DFT results

Formula; Symmetry; System; Theory; Result
Zr3Ti3CoSe2; P-62m; Cl substituting for Se, 8.33% Cl; mBEEF; density of states within about 0.4 eV of the Fermi level 0.749 states/eV per atom
rock-salt LuS; Fm-3m, #225; -; HSE06; calculated band gap 0.0 eV
CoIrAl2O8; Immm, #71; -; MACE-MPA-0 (machine-learned potential); volume 10 Å³/atom
CaHfGeO5; C2/c, #15; Cl at the O position (site 1 of 3), substitution level 1/20; optB88-vdW; "calculated widest gap near the Fermi level 3.289 eV; calculated gap between filled and empty levels 0.000 eV"